{"formula": "TiSi₂(111) surface reaction Si₃H₈* → SiH₃SiH₂SiH₂* + H* (C54 structure, Si-terminated slab, 10.3 at./nm² of preadsorbed Cl)", "case": "1.36 nm² surface supercell", "xc": "rev-vdW-DF2", "remark": "not checked against measurements; the surface itself rearranges; the layer rearranges into a lower form than its reference; an adsorbed state may be short-lived; it may split as it lands; the layer has a lower arrangement that the search missed; may include a further rebuilding of the surface", "reaction energy for separately adsorbed reactants and products [eV]": 0.22}
{"formula": "atomic H adsorbed on Si(100)-(2×1), with one F on each dimer atom", "case": "coverage 0.85 per nm²", "xc": "r²SCAN+rVV10", "remark": "a bond of the surface opens", "shortest H_ads–Si_surf bond distance [angstrom]": 1.49}
{"formula": "gaseous RhCl2(NH2)", "case": "name: amidodichlororhodium", "xc": "binary-encounter-Bethe (BEB) theory on Hartree-Fock orbitals with an ωB97M-V threshold", "remark": "not checked against measurements; Hartree-Fock's electronic state may differ from DFT's; a ground state's spin is unsure", "total electron ionization cross section at 10 eV [Å²]": 0.0803, "total electron ionization cross section at 12 eV [Å²]": 0.402, "total electron ionization cross section at 15 eV [Å²]": 1.86, "total electron ionization cross section at 20 eV [Å²]": 4.81, "total electron ionization cross section at 30 eV [Å²]": 8.91, "total electron ionization cross section at 50 eV [Å²]": 12.4}
{"formula": "LiCu₂Sn", "sg": "P6₃/mmc, No. 194", "case": "r²SCAN geometry", "xc": "r²SCAN with spin–orbit coupling + Boltzmann transport with a constant mean free path", "remark": "not checked against measurements", "three-axis average of the transverse orbital MR at a field-mean free path product of 100 T nm [%]": 1.5, "three-axis average of the transverse orbital MR at a field-mean free path product of 1000 T nm [%]": 29, "relative resistivity change from orbital motion in a longitudinal magnetic field, averaged over three axes at Bℓ = 100 T nm [%]": 0.32, "relative resistivity change from orbital motion in a longitudinal magnetic field, averaged over three axes at Bℓ = 1000 T nm [%]": 5.7}